With r2SCAN-D4/SMD//B3LYP-D4, we obtain for the aqueous oxidation of the Si-As bond of SiH2(OH)-AsH2 (a cluster model of arsenic-doped silicon) by peracetic acid (stepwise oxidative pathway, 1 M etchant, 3 added explicit waters) (remark: this method missed its lab check) a Gibbs energy of the reactant complex relative to the separated reactants (25 °C) of 17.3 kJ/mol, a Gibbs energy of the first transition state relative to the separated reactants (As-O forms and O-O breaks, 25 °C) of 46.6 kJ/mol, a Gibbs energy of the first intermediate relative to the separated reactants (with the bond whole after the oxidant has split, 25 °C) of -233.8 kJ/mol, a Gibbs energy of the second transition state relative to the separated reactants (Si-O forms, 25 °C) of -219.3 kJ/mol, a Gibbs energy of the second intermediate relative to the separated reactants (adduct after the oxidant has split, 25 °C) of -243.3 kJ/mol and a Gibbs energy of the third transition state relative to the separated reactants (Si-As breaks, 25 °C) of -224.6 kJ/mol.
With r2SCAN+rVV10, we obtain for SiBr4 adsorbed on Si(100)-(2×1), with one OH and one H on each dimer, and every OH on the same side of the row (coverage 0.85 per nm², intact) a shortest hydrogen bond (O-H···Br, from the surface's H to the acceptor) of 2.71 Å and a largest change in Br-Si bond length on adsorption of 0.014 Å.
With ωB97M-V//ωB97X-D3(BJ), we obtain for gaseous (CF3)2CO (name: hexafluoroacetone) a vertical ionization energy of 11.88 eV, an adiabatic ionization energy of 11.22 eV and an adiabatic electron affinity of 1.42 eV.
With transition-state theory on ωB97M-V//r2SCAN+rVV10, we obtain for Mo(CO)6 adsorbed on NH2/NH-terminated amorphous Si3N4 (4.3 NH2/nm², 4.3 NH/nm²) (slab cell with a surface area of 1.16 nm²) (remark: not checked against measurements; one patch of a glass that a learned potential made; the slab has a lower form) a Arrhenius activation energy of molecular desorption (250 °C) of 0.49 eV, a log10 of the rate constant of molecular desorption in s⁻¹ (150 °C) of 10.9, a log10 of the rate constant of molecular desorption in s⁻¹ (250 °C) of 12.1 and a log10 of the rate constant of molecular desorption in s⁻¹ (350 °C) of 12.8.
Calculations on the gas-phase dissociation BBr3(thf)⁺ → BBr3⁺ + THF (thf: tetrahydrofuran) with ωB97M-V//ωB97X-D3(BJ) (remark: not checked against measurements) yield a dissociation energy at 0 K of 2.39 eV.
Calculations on the electron-attachment-induced fragmentation of vapor-phase NiI2 into NiI⁻ and neutral I with ωB97M-V//ωB97X-D3(BJ) (remark: not checked against measurements; a ground state's spin is unsure) yield a thermochemical threshold energy at 0 K of 0.87 eV.
Calculations on the reaction [C4H10N]* + MoO2Cl2 → Cl* + [C4H10N]MoO2Cl* at a full inhibitor layer of butylamine (bound by BuNH2 + OH* → C4H10N* + H2O; 3.6 per nm²), less one molecule per cell, on amorphous Al2O3 with 7.2 OH per nm² (1.11 nm² cell) with ωB97M-V//r2SCAN+rVV10 (remark: not checked against measurements; one patch of a glass that a learned potential made; other bonds change too; the slab has a lower form) yield a reaction energy (from the separated reactants to the adsorbed products) of -1.91 eV and a reaction energy (from the separated reactants to the separated products) of 0.36 eV.
With r2SCAN, we obtain for La–Gd co-doped polar o-phase ZrO2 (Pca2_1) with La on 6.25% and Gd on 6.25% of cation sites, compensated by vacancies on 3.12% of O sites (fully relaxed (zero stress), one Zr28La2Gd2O62 SQS realization, single ferroelectric domain, Voigt axes 1 ∥ long lattice vector and 3 ∥ P counted from fluorite) (remark: not checked against measurements; the polar phase is strongly distorted; uncertain, as one strain is very soft) a piezoelectric constant d31 of 4.0 pm/V, a piezoelectric constant d32 of -3.8 pm/V, a piezoelectric constant d15 of 3.0 pm/V and a piezoelectric constant d24 of 17.9 pm/V.
With LC-ωPBE-D3(BJ)/SMD//B3LYP-D4 with no outer waters, we obtain for the aqueous conversion of [La(C2H4O7P2)(H2O)5]⁻ (distorted dodecahedral, singlet, ligand bound by 3 phosphoryl O, protonated at alcohol O) to [La(C2H5O7P2)(OH)(H2O)6]⁻ (capped square antiprismatic, singlet, ligand bound by 2 phosphoryl O, protonated at alcohol O and phosphoryl O) (balanced by liquid water; ligand, in any protonation state: 1-hydroxyethane-1,1-diphosphonate) (remark: not checked against measurements) a standard Gibbs energy change at 25 °C of 34.1 kJ/mol.
With RPBE, we obtain for a single Ru adatom on Co(10-10) a distance to the nearest Co atom (at its lowest site) of 2.40 Å, a height above the clean surface's outermost atom (at its lowest site) of 1.37 Å, a Bader charge (at its lowest site) of -0.16 e and a magnitude of its Hirshfeld spin moment (at its lowest site) of 2.01 μB.
With r2SCAN-D4/SMD//B3LYP-D4, we obtain for acid hydrolysis of the Ge–O bond in the GeO2 cluster model GeCl2(OH)-OGeH3 by aqueous H3O⁺ (plus 3 explicit H2O, etchant conc. 1 M, proceeding associatively) (remark: this method missed its lab check; in ωB97M-V/SMD it lies below a neighboring minimum, so is no barrier from that side) a Gibbs energy of the second transition state relative to the separated reactants (H transfer, 25 °C) of 39.8 kJ/mol and a Gibbs energy of the third transition state relative to the separated reactants (H transfer, 25 °C) of 38.6 kJ/mol.
With r2SCAN, we obtain for O interstitial in a TaC(001)/monoclinic HfO2(001)/TaC(001) stack (at interface 1, 2.6 Å away from the last atomic plane of the electrode, 7.5×10¹³ cm⁻²) (remark: one site in one model; the defect moves or rebonds away from this site) a number of Bader electrons that the electrode gains from the defect of -0.92, a length of the O atom's shortest bond, to Hf of 1.9 Å and a Bader charge of the O atom of -1.26 e.